Relaxed structures from a DFT study of N on O's site near the interface of amorphous Al2O3 on amorphous In3GaZn2O8

They can include metastable forms and reference structures, such as a clean host or a free molecule. Learned potentials proposed many of the starting structures, and made any amorphous part.

A periodic cell (Al52Ga10In30NO157Zn20, net moment 1 μB), relaxed in HSE06:
270
Lattice="11 0 0 0 11 0 0 0 26.1985" pbc="T T T"
O 7.535 9.466 0.244
O 0.328 10.061 0.206
In 8.242 3.521 0.395
O 5.527 7.179 0.607
In 2.578 3.75 0.654
Zn 6.925 0.226 0.801
Zn 3.597 0.338 0.77
O 9.241 5.17 1.014
Ga 5.736 5.297 1.044
O 5.989 3.193 1.139
In 3.462 7.464 1.097
O 1.31 7.709 1.137
In 9.378 9.089 1.081
O 3.865 5.221 1.412
In 0.099 6.007 1.416
Zn 0.056 2.413 1.614
O 9.184 2.256 1.708
O 3.265 9.671 1.744
O 3.294 2.036 1.913
Zn 1.329 9.707 1.954
O 1.047 3.974 2.271
O 5.854 0.129 2.425
O 9.458 7.486 2.402
O 0.866 0.792 2.574
O 8.855 10.5 2.577
O 6.526 5.669 2.748
Zn 8.463 5.725 2.714
In 5.351 2.126 2.775
O 3.916 7.258 3.151
Zn 4.12 5.174 3.418
Ga 10.327 0.085 3.497
Ga 2.348 1.541 3.477
Zn 8.869 2.707 3.539
O 0.57 6.497 3.604
O 0.242 9.435 3.636
In 4.259 9.448 3.575
O 7.155 1.957 3.95
O 9.431 4.493 4.01
Ga 10.202 7.725 4.112
O 4.727 3.507 4.18
O 6.136 8.93 4.179
In 7.255 10.698 4.155
O 3.538 0.361 4.281
In 0.644 4.435 4.31
Zn 2.312 7.104 4.296
O 10.03 1.471 4.613
In 6.422 6.906 4.579
O 2.665 5.271 4.839
O 1.768 2.585 4.881
O 8.535 7.139 4.998
O 2.928 8.72 5.199
Zn 1.168 9.494 5.397
In 6.303 2.881 5.617
O 8.807 10.162 5.604
O 6.842 4.997 5.677
O 10.831 8.084 5.897
Zn 4.32 0.503 6.049
O 6.336 0.485 5.989
In 8.944 4.975 6.046
In 3.121 3.886 6.22
O 0.074 4.841 6.274
O 5.194 6.974 6.289
In 9.159 1.041 6.484
Zn 1.146 1.617 6.52
O 4.512 2.391 6.612
O 8.105 2.943 6.742
In 8.866 8.395 6.832
O 1.108 10.689 6.863
Zn 0.358 6.53 7.107
In 3.858 8.244 7.121
Zn 5.859 5.48 7.316
O 10.585 2.048 7.504
O 9.329 6.412 7.638
O 4.317 10.279 7.607
O 2.123 2.837 7.751
N 1.757 7.768 7.76
O 7.18 8.734 8.003
In 6.439 10.752 7.994
O 4.179 4.712 8.089
Ga 0.916 9.48 8.217
O 8.354 0.559 8.387
In 4.007 2.541 8.702
In 7.787 2.764 8.843
O 10.159 9.204 8.832
O 5.954 1.709 8.927
O 6.825 4.814 8.922
In 0.372 3.007 9.114
Zn 8.632 5.589 9.254
O 4.301 8.03 9.266
O 9.437 3.837 9.711
O 1.826 9.651 9.838
Zn 2.338 7.56 9.889
In 6.579 8.158 9.909
In 3.963 10.117 9.853
O 3.272 1.07 9.985
In 4.831 5.202 10.056
In 9.29 0.067 10.156
O 6.069 10.172 10.174
O 10.878 1.314 10.349
Ga 10.171 8.071 10.346
O 1.81 3.755 10.397
O 8.533 7.191 10.423
O 0.579 6.943 10.591
Zn 1.524 0.436 10.677
O 4.614 3.257 10.718
Zn 5.972 1.654 10.93
O 7.981 1.663 10.876
O 3.225 6.296 11.097
O 6.016 6.52 11.13
O 9.851 9.518 11.536
Ga 2.982 2.788 11.568
In 1.427 5.316 11.849
In 9.225 2.956 11.868
O 3.717 9.53 12.018
Zn 7.883 6.397 12.16
O 2.101 1.329 12.317
In 4.493 7.485 12.308
O 10.834 4.016 12.423
O 7.951 4.533 12.613
O 5.349 1.228 12.693
O 6.232 8.562 12.713
Zn 5.509 10.342 12.804
O 2.89 4.099 12.858
O 10.031 1.426 13.32
Ga 9.915 8.975 13.314
O 8.687 7.59 13.517
Ga 0.851 1.453 13.616
O 0.619 8.393 13.748
In 2.462 9.451 13.668
O 0.878 5.685 13.995
O 3.414 7.534 14.017
Ga 5.901 2.042 14.217
Al 10.953 4.228 14.151
O 5.68 3.885 14.252
Al 7.523 4.21 14.293
Zn 3.845 4.466 14.386
O 7.706 2.413 14.473
In 7.119 8.518 14.601
O 1.352 10.963 14.576
O 0.939 2.9 14.745
O 6.346 10.46 14.689
O 9.418 9.942 14.833
O 9.445 4.499 15.035
Al 0.739 7.093 14.952
In 9.146 1.089 15.219
O 7.277 5.694 15.365
O 3.055 9.38 15.735
O 5.248 1.575 15.938
O 4.047 5.769 15.916
O 10.197 7.259 15.864
Al 3.632 7.631 15.862
Al 8.967 5.968 15.955
O 5.618 7.68 15.951
O 1.914 6.875 16.215
Al 6.148 0.069 16.305
O 3.011 3.531 16.293
Al 9.76 8.967 16.311
Al 1.82 10.532 16.278
Al 5.765 5.855 16.4
Al 1.221 2.653 16.507
O 8.071 8.482 16.625
O 10.384 2.076 16.688
Al 2.377 5.196 16.709
O 7.828 0.415 16.796
O 2.046 1.153 16.891
O 0.281 9.728 16.942
Al 4.541 2.874 16.965
O 0.648 4.323 17.049
O 5.734 4.186 17.232
Al 9.776 3.59 17.4
O 5.491 9.851 17.4
O 8.889 5.171 17.537
Al 6.53 8.28 17.494
O 8.04 2.901 17.837
O 3.838 7.76 17.868
O 6.616 6.416 17.968
Al 7.263 4.472 18.117
O 2.581 10.274 18.222
Al 7.91 1.246 18.349
Al 4.074 9.414 18.341
O 4.198 2.046 18.461
O 2.535 5.319 18.46
Al 2.535 1.152 18.719
Al 0.823 9.639 18.68
O 1.422 2.591 18.819
Al 2.691 6.979 18.956
Al 1.089 4.391 19.085
O 6.459 0.632 19.165
O 10.195 3.515 19.191
O 1.313 8.02 19.168
O 6.798 8.559 19.249
O 10.141 9.116 19.28
O 9.321 0.909 19.367
Al 10.88 1.873 19.545
O 0.025 5.778 19.452
O 0.773 0.226 19.568
Al 7.193 6.83 19.696
O 7.482 4.774 19.872
Al 10.646 7.463 19.912
Al 5.064 1.575 19.972
Al 9.419 5.067 19.954
O 8.906 6.835 20.031
O 4.507 9.395 20.136
Al 6.355 10.023 20.284
Al 9.466 10.381 20.263
O 3.336 0.913 20.404
O 3.411 6.808 20.554
O 1.815 4.343 20.91
O 5.91 6.424 20.877
O 5.893 2.871 20.972
O 7.951 10.238 21.058
O 0.425 1.925 21.283
Al 6.114 4.671 21.327
Al 4.802 7.802 21.294
O 5.551 0.404 21.383
Al 0.931 0.212 21.471
Al 3.772 10.515 21.477
O 9.814 4.661 21.632
O 0.127 7.454 21.626
O 2.058 9.85 21.553
Al 2.919 5.527 21.651
O 10.387 10.43 21.743
O 6.138 8.83 21.958
Al 1.348 3.124 22.093
O 4.334 4.601 22.218
Al 6.487 1.714 22.303
Al 1.673 8.178 22.392
Al 0.082 5.78 22.522
O 3.595 8.29 22.583
Al 7.526 9.607 22.645
O 8.144 2.318 22.695
O 7.154 4.876 22.836
O 1.856 6.328 22.807
O 2.732 2.436 23.016
Al 8.799 4.128 22.984
O 0.608 4.069 23.337
O 3.955 10.939 23.286
O 0.991 0.432 23.435
Al 10.412 10.008 23.432
Al 4.117 3.415 23.518
O 8.938 8.917 23.463
O 7.002 0.105 23.558
O 5.558 2.4 23.688
O 9.774 5.907 23.756
Al 2.623 0.874 23.878
O 0.707 8.82 23.86
O 4.966 6.453 24.088
Al 6.51 5.775 24.239
Al 4.1 7.918 24.213
Al 8.522 1.522 24.256
Al 5.385 10.817 24.334
Al 9.201 7.397 24.409
O 9.803 0.33 24.562
O 9.321 3.371 24.603
O 7.509 7.131 24.835
O 5.343 9.114 24.806
Al 0.056 3.831 24.968
O 3.988 3.391 25.301
O 2.776 8.053 25.349
Al 0.508 0.594 25.354
O 2.326 0.61 25.551
O 7.438 1.796 25.645
Al 5.663 2.582 25.591
O 6.572 4.633 25.589
Al 0.975 8.411 25.622
O 5.167 0.763 25.823
O 10.215 7.785 25.788
Al 6.499 8.221 25.813
O 0.427 2.311 25.853
O 1.006 4.922 25.978

A periodic cell (Al52Ga10In30NO157Zn20, net moment 1 μB), relaxed in HSE06:
270
Lattice="11 0 0 0 11 0 0 0 26.1985" pbc="T T T"
O 0.349 10.056 0.217
O 7.566 9.451 0.261
In 8.259 3.486 0.418
In 2.591 3.721 0.649
O 5.549 7.162 0.602
Zn 6.931 0.22 0.757
Zn 3.617 0.31 0.753
O 9.256 5.151 0.988
Ga 5.756 5.28 1.035
O 6.023 3.168 1.142
In 3.479 7.436 1.086
O 1.327 7.695 1.135
In 9.409 9.093 1.111
O 3.889 5.185 1.401
In 0.114 5.991 1.397
Zn 0.079 2.336 1.62
O 9.206 2.22 1.73
O 3.292 9.647 1.737
O 3.329 2.005 1.895
Zn 1.352 9.687 1.977
O 1.063 3.917 2.246
O 5.916 0.105 2.405
O 9.482 7.461 2.404
O 0.89 0.743 2.627
O 6.553 5.64 2.742
Zn 8.492 5.689 2.699
O 8.936 10.476 2.651
In 5.396 2.086 2.781
O 3.973 7.209 3.123
Zn 4.172 5.116 3.404
Ga 2.41 1.493 3.459
Ga 10.391 0.017 3.63
Zn 8.934 2.64 3.576
O 0.601 6.448 3.586
In 4.306 9.407 3.558
O 0.302 9.37 3.677
O 7.214 1.91 3.971
O 9.453 4.454 3.977
Ga 10.236 7.678 4.111
O 3.649 0.353 4.242
O 4.777 3.457 4.188
O 6.187 8.908 4.168
In 7.295 10.672 4.151
In 0.663 4.388 4.27
Zn 2.367 7.049 4.26
In 6.461 6.873 4.559
O 10.133 1.444 4.745
O 1.817 2.554 4.847
O 2.685 5.214 4.793
O 8.559 7.073 4.999
O 3.029 8.643 5.158
Zn 1.242 9.294 5.47
O 8.875 10.127 5.601
In 6.334 2.787 5.656
O 6.873 4.882 5.688
O 10.86 7.986 5.899
O 6.396 0.506 6.022
In 8.96 4.958 6.014
Zn 4.306 0.437 6.061
In 3.124 3.869 6.208
O 0.06 4.675 6.251
O 5.292 6.926 6.277
Zn 1.2 1.533 6.393
In 9.136 0.968 6.557
O 4.466 2.336 6.618
O 1.556 10.625 6.737
O 8.241 2.886 6.785
In 8.932 8.355 6.858
Zn 0.445 6.396 7.042
In 3.893 8.146 7.107
Zn 5.903 5.432 7.31
O 9.4 6.367 7.625
O 4.379 10.196 7.569
O 1.999 2.832 7.711
O 10.848 1.149 7.82
N 2.037 7.222 7.758
O 4.18 4.672 8.049
O 7.255 8.77 8.002
In 6.433 10.743 8.031
Ga 0.615 10.389 8.289
O 8.305 0.621 8.475
In 3.94 2.538 8.699
O 10.139 9.3 8.748
O 5.903 1.735 8.921
In 7.715 2.795 8.873
O 6.854 4.815 8.925
In 0.381 2.87 9.152
Zn 8.683 5.575 9.234
O 4.483 8.011 9.244
O 9.493 3.764 9.618
Zn 2.063 7.491 9.671
O 1.712 9.756 9.669
In 3.908 10.046 9.756
O 3.26 1.02 9.923
In 6.554 8.165 9.88
In 4.724 5.277 10.012
O 6.039 10.209 10.195
In 9.171 0.154 10.29
Ga 10.099 8.16 10.27
O 1.769 3.785 10.392
O 8.486 7.21 10.366
O 10.886 1.26 10.488
O 4.545 3.309 10.69
O 0.422 7.002 10.675
Zn 1.6 0.421 10.806
Zn 5.864 1.655 10.907
O 7.903 1.749 10.933
O 3.097 6.393 10.973
O 5.956 6.496 11.149
O 9.751 9.546 11.524
Ga 2.947 2.924 11.605
In 1.343 5.404 11.827
In 9.189 2.985 11.927
O 3.607 9.567 11.953
Zn 7.812 6.428 12.124
In 4.395 7.521 12.212
O 2.144 1.435 12.357
O 10.826 4.017 12.422
O 7.941 4.574 12.618
O 5.296 1.249 12.686
O 6.135 8.585 12.691
Zn 5.454 10.365 12.729
O 2.879 4.27 12.839
O 10.023 1.45 13.327
Ga 9.866 8.979 13.299
O 8.616 7.619 13.492
Ga 0.843 1.493 13.62
O 0.574 8.425 13.749
In 2.429 9.452 13.659
O 0.81 5.733 13.971
O 3.397 7.551 13.986
Ga 5.883 2.04 14.206
O 5.658 3.887 14.245
Al 10.934 4.256 14.151
Al 7.489 4.23 14.289
O 7.692 2.428 14.44
Zn 3.851 4.534 14.374
In 7.048 8.543 14.569
O 1.343 10.992 14.557
O 0.938 2.941 14.744
O 6.318 10.497 14.664
O 9.398 9.968 14.814
Al 0.702 7.122 14.95
O 9.425 4.508 15.041
In 9.127 1.106 15.218
O 7.252 5.703 15.368
O 3.026 9.389 15.721
Al 3.612 7.646 15.841
O 5.239 1.595 15.937
O 4.032 5.791 15.918
O 10.161 7.281 15.857
O 5.594 7.698 15.945
Al 8.942 5.982 15.952
O 1.893 6.884 16.193
Al 6.133 0.083 16.293
O 2.998 3.551 16.296
Al 9.728 8.993 16.291
Al 1.8 10.55 16.264
Al 5.748 5.877 16.408
Al 1.215 2.674 16.506
O 8.04 8.514 16.601
O 10.376 2.094 16.675
Al 2.36 5.213 16.706
O 7.814 0.431 16.787
O 2.036 1.167 16.88
O 0.259 9.745 16.928
Al 4.529 2.892 16.96
O 0.634 4.341 17.049
O 5.72 4.205 17.233
Al 9.768 3.608 17.392
O 5.473 9.869 17.39
O 8.877 5.188 17.536
Al 6.516 8.302 17.485
O 8.031 2.914 17.826
O 3.82 7.775 17.859
O 6.606 6.437 17.963
Al 7.254 4.483 18.113
O 2.567 10.287 18.211
Al 7.901 1.259 18.342
Al 4.06 9.428 18.336
O 4.191 2.059 18.456
O 2.523 5.335 18.456
Al 2.529 1.163 18.709
Al 0.809 9.649 18.667
O 1.413 2.601 18.81
Al 2.682 6.993 18.955
Al 1.08 4.402 19.084
O 6.454 0.643 19.159
O 10.187 3.526 19.185
O 1.303 8.034 19.161
O 6.791 8.575 19.24
O 10.132 9.125 19.275
O 9.314 0.921 19.36
Al 10.873 1.883 19.543
O 0.018 5.789 19.453
O 0.761 0.232 19.565
Al 7.188 6.847 19.689
O 7.478 4.784 19.866
Al 10.64 7.474 19.913
Al 5.06 1.586 19.966
Al 9.412 5.078 19.953
O 8.899 6.847 20.033
O 4.501 9.403 20.129
Al 6.352 10.035 20.278
Al 9.466 10.394 20.258
O 3.331 0.922 20.395
O 3.406 6.817 20.55
O 1.814 4.346 20.905
O 5.907 6.433 20.872
O 5.897 2.877 20.966
O 7.95 10.245 21.051
O 0.425 1.93 21.278
Al 6.118 4.678 21.322
Al 4.799 7.809 21.288
O 5.548 0.412 21.374
Al 0.931 0.215 21.469
Al 3.771 10.525 21.467
O 9.816 4.668 21.628
Al 2.921 5.53 21.645
O 0.129 7.461 21.626
O 2.06 9.853 21.55
O 10.385 10.434 21.741
O 6.135 8.837 21.949
Al 1.354 3.126 22.089
O 4.338 4.605 22.211
Al 6.496 1.715 22.296
Al 1.678 8.18 22.392
Al 0.085 5.78 22.52
O 3.599 8.286 22.585
Al 7.53 9.604 22.635
O 8.156 2.318 22.686
O 7.161 4.877 22.832
O 1.857 6.328 22.803
O 2.743 2.439 23.008
Al 8.808 4.13 22.984
O 0.61 4.064 23.335
O 3.962 10.936 23.278
O 1.002 0.439 23.427
Al 10.41 9.996 23.427
O 7.007 0.1 23.545
Al 4.129 3.417 23.511
O 8.938 8.907 23.458
O 5.572 2.404 23.68
O 9.781 5.903 23.757
Al 2.635 0.877 23.871
O 0.715 8.824 23.863
O 4.975 6.444 24.09
Al 8.549 1.53 24.247
Al 6.519 5.766 24.243
Al 4.114 7.912 24.211
Al 5.394 10.807 24.319
Al 9.21 7.392 24.417
O 9.815 0.319 24.557
O 9.332 3.358 24.599
O 7.52 7.118 24.84
O 5.363 9.107 24.808
Al 0.066 3.817 24.97
Al 0.523 0.578 25.343
O 4 3.378 25.295
O 2.79 8.047 25.346
O 2.341 0.599 25.543
O 7.458 1.783 25.635
Al 5.681 2.583 25.582
O 6.578 4.608 25.581
Al 0.988 8.409 25.626
O 5.183 0.756 25.807
O 10.227 7.786 25.794
Al 6.521 8.215 25.82
O 0.436 2.292 25.852
O 1.024 4.908 25.97

A periodic cell (Al52Ga10In30NO157Zn20, charge -1), relaxed in HSE06:
270
Lattice="11 0 0 0 11 0 0 0 26.1985" pbc="T T T"
O 7.541 9.478 0.227
O 0.333 10.067 0.196
In 8.227 3.54 0.401
O 5.518 7.19 0.587
In 2.576 3.748 0.658
Zn 6.955 0.245 0.802
Zn 3.601 0.342 0.772
O 9.241 5.182 1.008
Ga 5.729 5.309 1.039
O 5.984 3.195 1.126
In 3.454 7.472 1.097
O 1.302 7.712 1.123
In 9.381 9.096 1.077
O 3.86 5.225 1.4
In 0.104 6.001 1.427
Zn 0.046 2.405 1.622
O 9.171 2.27 1.701
O 3.264 9.672 1.741
O 3.286 2.039 1.909
Zn 1.327 9.718 1.96
O 1.041 3.971 2.268
O 5.866 0.15 2.4
O 9.46 7.492 2.389
O 0.862 0.796 2.578
O 8.859 10.514 2.559
O 6.526 5.677 2.729
Zn 8.463 5.734 2.72
In 5.35 2.132 2.775
O 3.907 7.246 3.145
Zn 4.114 5.177 3.418
Ga 10.321 0.075 3.519
Ga 2.345 1.545 3.487
Zn 8.86 2.713 3.542
O 0.567 6.493 3.592
O 0.248 9.438 3.629
In 4.236 9.44 3.595
O 7.15 1.964 3.957
O 9.429 4.499 4.007
Ga 10.192 7.728 4.102
O 6.136 8.932 4.128
O 4.73 3.516 4.167
In 7.243 10.707 4.154
O 3.559 0.378 4.27
In 0.639 4.428 4.316
Zn 2.306 7.104 4.309
O 10.03 1.487 4.604
In 6.412 6.916 4.578
O 2.66 5.266 4.836
O 1.761 2.577 4.898
O 8.515 7.136 4.976
O 2.923 8.727 5.182
Zn 1.158 9.466 5.436
In 6.293 2.884 5.629
O 8.814 10.184 5.572
O 6.833 5.003 5.667
O 10.793 8.089 5.863
O 6.322 0.48 5.986
In 8.945 5.008 6.048
Zn 4.307 0.483 6.064
In 3.103 3.9 6.244
O 0.08 4.875 6.267
O 5.199 7.008 6.29
In 9.164 1.059 6.48
Zn 1.169 1.582 6.563
O 4.491 2.386 6.599
O 8.107 2.96 6.739
In 8.881 8.41 6.835
O 1.093 10.663 6.897
Zn 0.454 6.574 7.066
In 3.8 8.188 7.178
Zn 5.863 5.509 7.31
O 10.589 2.067 7.504
O 9.326 6.429 7.63
O 4.307 10.252 7.611
O 2.122 2.838 7.774
N 1.811 7.715 7.884
O 7.25 8.793 8.049
In 6.428 10.755 8.002
O 4.18 4.72 8.066
Ga 0.978 9.412 8.258
O 8.36 0.576 8.373
In 4.022 2.54 8.704
In 7.797 2.781 8.849
O 5.973 1.732 8.888
O 6.824 4.834 8.911
O 10.184 9.203 8.876
In 0.36 3.039 9.115
Zn 8.626 5.622 9.244
O 4.522 8.019 9.306
O 9.431 3.868 9.728
Zn 2.172 7.284 9.726
O 1.805 9.729 9.891
In 3.921 10.056 9.853
O 3.321 1.072 9.999
In 4.842 5.225 10.038
In 6.581 8.198 9.954
In 9.329 0.059 10.118
O 6.046 10.259 10.219
O 10.86 1.372 10.39
O 1.775 3.778 10.422
O 8.49 7.203 10.443
Ga 10.143 8.07 10.388
Zn 1.534 0.495 10.662
O 4.617 3.276 10.698
O 0.467 6.893 10.751
Zn 5.975 1.521 10.877
O 7.995 1.654 10.866
O 3.178 6.295 11.04
O 6.016 6.467 11.205
Ga 2.997 2.819 11.553
O 9.819 9.525 11.564
In 9.251 2.926 11.868
In 1.386 5.311 11.906
O 3.716 9.537 12.035
Zn 7.857 6.365 12.171
In 4.456 7.487 12.243
O 2.114 1.369 12.318
O 10.826 3.982 12.515
O 5.359 1.227 12.682
O 8.018 4.522 12.702
O 6.221 8.566 12.683
Zn 5.496 10.339 12.765
O 2.896 4.126 12.857
Ga 9.904 8.957 13.324
O 10.044 1.413 13.351
O 8.676 7.567 13.541
Ga 0.869 1.457 13.618
In 2.446 9.42 13.65
O 0.603 8.373 13.785
O 3.418 7.51 13.995
O 0.868 5.654 14.071
Ga 5.908 2 14.216
Al 10.956 4.192 14.24
O 5.67 3.849 14.276
Al 7.48 4.171 14.329
Zn 3.849 4.464 14.382
O 7.707 2.39 14.517
In 7.102 8.52 14.573
O 1.36 10.947 14.559
O 6.345 10.461 14.685
O 0.962 2.867 14.792
O 9.411 9.928 14.844
Al 0.732 7.082 14.99
In 9.174 1.074 15.238
O 9.509 4.422 15.263
O 7.293 5.643 15.41
O 3.064 9.364 15.724
Al 3.64 7.621 15.837
O 4.051 5.759 15.91
O 10.2 7.247 15.908
O 5.625 7.663 15.937
O 5.257 1.56 15.95
Al 8.958 5.978 16.03
O 1.931 6.881 16.233
Al 6.161 0.058 16.307
O 3.023 3.522 16.31
Al 9.755 8.96 16.318
Al 1.828 10.516 16.254
Al 5.76 5.844 16.414
Al 1.248 2.634 16.557
O 8.07 8.447 16.622
O 10.409 2.047 16.732
Al 2.388 5.19 16.705
O 7.843 0.392 16.803
O 2.081 1.124 16.881
O 0.288 9.722 16.931
Al 4.547 2.859 16.968
O 0.67 4.333 17.046
Al 9.78 3.627 17.301
O 5.723 4.181 17.254
O 5.498 9.84 17.395
Al 6.527 8.269 17.488
O 8.888 5.208 17.63
O 8.043 2.91 17.792
O 3.857 7.748 17.867
O 6.599 6.416 17.975
Al 7.257 4.463 18.13
O 2.591 10.255 18.227
Al 7.916 1.26 18.334
Al 4.083 9.402 18.336
O 4.203 2.031 18.464
O 2.545 5.316 18.459
Al 2.543 1.131 18.711
Al 0.831 9.638 18.665
O 1.436 2.588 18.766
Al 2.692 6.978 18.944
O 10.209 3.525 19.139
Al 1.08 4.393 19.056
O 6.467 0.642 19.156
O 1.314 8.021 19.16
O 6.8 8.561 19.243
O 10.142 9.124 19.266
O 9.318 0.918 19.36
O 0.035 5.791 19.441
O 0.778 0.233 19.537
Al 10.877 1.882 19.49
Al 7.19 6.833 19.696
O 7.467 4.765 19.88
Al 9.42 5.069 19.895
Al 10.643 7.469 19.901
Al 5.066 1.573 19.973
O 8.903 6.839 20.019
O 4.511 9.393 20.131
Al 6.357 10.025 20.274
Al 9.464 10.389 20.25
O 3.327 0.913 20.407
O 3.409 6.814 20.547
O 1.811 4.339 20.891
O 5.907 6.426 20.876
O 5.891 2.866 20.975
O 7.952 10.242 21.049
O 0.43 1.934 21.239
Al 6.114 4.669 21.321
Al 4.801 7.803 21.292
Al 0.937 0.224 21.44
O 5.549 0.4 21.371
O 2.052 9.851 21.535
Al 3.769 10.511 21.471
O 9.81 4.67 21.593
Al 2.913 5.524 21.631
O 0.119 7.469 21.614
O 10.392 10.445 21.723
O 6.14 8.829 21.951
Al 1.337 3.128 22.076
O 4.329 4.602 22.204
Al 6.491 1.706 22.308
Al 1.668 8.184 22.379
Al 0.07 5.786 22.49
O 3.591 8.301 22.576
Al 7.522 9.617 22.638
O 8.148 2.329 22.687
O 7.152 4.883 22.831
O 1.846 6.328 22.784
O 2.724 2.449 23.007
Al 8.806 4.153 22.964
O 0.588 4.069 23.32
O 3.95 10.946 23.276
O 0.991 0.445 23.415
O 8.942 8.935 23.448
Al 10.419 10.027 23.416
O 6.984 0.111 23.538
Al 4.114 3.422 23.51
O 5.555 2.407 23.681
O 9.755 5.918 23.72
O 0.709 8.833 23.847
Al 2.62 0.885 23.867
O 4.962 6.459 24.063
Al 6.507 5.787 24.231
Al 4.097 7.923 24.207
Al 8.552 1.571 24.258
Al 5.379 10.822 24.328
Al 9.197 7.411 24.39
O 9.809 0.348 24.548
O 9.322 3.386 24.592
O 7.504 7.148 24.817
O 5.338 9.12 24.797
Al 0.06 3.831 24.963
O 3.983 3.395 25.292
O 2.772 8.056 25.338
Al 0.512 0.598 25.351
O 2.329 0.616 25.54
O 7.441 1.808 25.631
Al 5.656 2.579 25.585
O 6.571 4.654 25.585
Al 0.971 8.417 25.614
O 5.163 0.77 25.812
O 0.421 2.312 25.85
O 10.21 7.798 25.766
Al 6.499 8.235 25.808
O 1.007 4.922 25.97
